## clean Cu(111), S atom (bonded to C and S, and to Cu of the surface; one of 2 alike) of intact adsorbed Me2S2, coverage 1.14 per nm²
RPBE ΔSCF on r2SCAN+rVV10 geometries results
remark: not checked against measurements; at best metastable, as a reacted form is lower
core-level S 2p3/2 binding-energy shift (relative to S bonded to C and S in gaseous Me2S2, after adding the adsorbate-free surface's work function): -1.11 eV

## OCH3-terminated α-cristobalite SiO2(101) (4.9 OCH3/nm²), O atom (in OH; bonded to H, and to C of the surface; donating an H bond to O) of reacted atomic O (turned into OH (with H from the slab, on C)), coverage 0.61 per nm²
HSE06 ΔSCF on r2SCAN+rVV10 geometries results
remark: its lab check passed, but had no case like this; other products may be lower
O 1s binding energy (referenced to the vacuum level of the adsorbate-free surface, calibrated to one measured line): 537.23 eV
O 1s CLS relative to the substrate component: 0.43 eV

## CH3NH* → CH2NH* + H* on Al/Cu-terminated η2-CuAl(001) (axes b < c < a)
r2SCAN+rVV10//rev-vdW-DF2 results
remark: not checked against measurements
ΔE_rxn (species adsorbed separately): 0.47 eV

## amorphous In-Ga oxide (In:Ga = 1:5), O atom (bonded to 1 In and 2 Ga; to 1 In and 1 Ga without the defect; 3.83 Å from the defect) at interstitial H (charge -1; as a hydroxyl; nearest metals Ga at 2.6 Å, In at 2.7 Å, Ga at 2.8 Å, Ga at 2.9 Å and Ga at 3.2 Å)
r²SCAN results
remark: not checked against measurements; a learned potential made the glass; metals trap two of the electrons, and in HSE06 such forms are almost never as stable as charge +1; includes a lasting rearrangement of the glass; without the cell's charged background, about 0.2 eV higher per unit of positive charge; with the core hole its sign may differ
initial-state ΔBE(O 1s) vs. the O mean in the defect-free film: -0.13 eV
change in the atom's initial-state O 1s binding energy on introducing the defect: 0.31 eV

## gaseous TiCl4(PMe3), name: tetrachloro(trimethylphosphine)titanium
binary-encounter-Bethe (BEB) theory on G0W0 levels//ωB97X-D3(BJ) results
remark: not checked against measurements
total cross section for ionization by electron impact at 10 eV: 0.0890 Å²
total cross section for ionization by electron impact at 12 eV: 0.829 Å²
total cross section for ionization by electron impact at 15 eV: 4.70 Å²
total cross section for ionization by electron impact at 20 eV: 12.2 Å²
total cross section for ionization by electron impact at 30 eV: 22.1 Å²
total cross section for ionization by electron impact at 50 eV: 29.6 Å²

## adsorbate-free hexagonal La2O3(0001), surface O atom (bonded to 4 La; 0.9 Å below the adsorbate-free surface's top heavy atom) beside reacted SiMe3Cl (split into C3H9Si (on O) and Cl (on La)), coverage 0.83 per nm²
HSE06 ΔSCF on r2SCAN+rVV10 geometries results
remark: its lab check passed, but had no case like this; the substrate's O line converged slowly; other products may be lower; a little less sure, as it converged slowly
O 1s CLS relative to the substrate component: -0.07 eV

## β-Si3N4 in P63/m, Se on N's site, charge -2, spin 1/2, on the N site with 3 Si at a mean 1.74 Å, about C1 symmetry, nucleus: Se with 3 Si at 2.33 to 2.75 Å, part of the defect, 2.33 Å from the atom with the most spin
DD-PBE0 on HSE06 geometries results
remark: this charge is never the stable one
net spin within the atom's Voronoi cell: 0.139 electrons

## diamond cubic Si in Fd-3m, Ga on Si's site next to interstitial Cr, charge +1, spin 2, about Cs symmetry, nucleus: Si with 4 Si at 2.33 to 2.42 Å and 1 Cr at 2.52 Å, 2.52 Å from the atom with the most spin, mean of 2 alike
DD-PBE0 on HSE06 geometries results
remark: the isotropic part lacks core polarization
A_iso(²⁹Si): 7.24 MHz
²⁹Si anisotropic hyperfine parameter b (with A∥ = a + 2b): 1.11 MHz

## a single Pd adatom at an A step (with a square microfacet) of Al(111)
transition-state theory on r2SCAN+rVV10 results
remark: this method missed its lab check on barriers; the adatom is metastable, as it's lower once it enters or rearranges the surface; only a scale, as the barrier is under 3 kT
per-path rate constant for adatom hopping on the terrace at 25 °C: 1.6e+11 s⁻¹
per-path rate constant for adatom hopping on the terrace at 100 °C: 2.8e+11 s⁻¹
per-path rate constant for adatom hopping on the terrace at 250 °C: 5.3e+11 s⁻¹
per-path rate constant for adatom hopping on the terrace at 400 °C: 7.5e+11 s⁻¹

## H_i in the interfacial region of GeO2 on Ge(111), 2.2 Å into the amorphous GeO2 from interface 1, bonded to 1 O at charge +1, bonded to 1 O at charge -1
HSE06 results
remark: one site in one model; the H stays a proton, with its electrons on the stack's own atoms; this method missed its lab check
A_iso(73Ge) of the atom with the highest spin population, q = 0: -318.6 MHz

## C in Fd-3m, substitutional Al paired with substitutional Al (Al_C–Al_C), charge 0, atom: Al with 9 C at 1.77 to 2.15 Å and 1 Al at 2.21 Å, part of the defect
r2SCAN ΔSCF results
remark: such values missed their lab check, which had only other elements; one k-point can split like atoms by about 0.3 eV
Al 2p binding energy minus that of aluminum substituting for carbon in charge state -1: 4.29 eV
initial-state component of the Al 2p XPS chemical shift, referenced to aluminum substituting for carbon in the -1 charge state: 4.26 eV
final-state component of the Al 2p CLS (vs. Al_C with q = -1): 0.03 eV

## rutile O2Ti in P42/mnm, Pt dopant on a Ti site (Pt_Ti), charge +1, spin 1/2, about C1 symmetry, nucleus: Pt with 6 O at 1.90 to 1.99 Å, part of the defect, 1.9 Å from the atom with the most spin
PBEsol on HSE06 geometries results
net spin within the atom's Voronoi cell: 0.290 electrons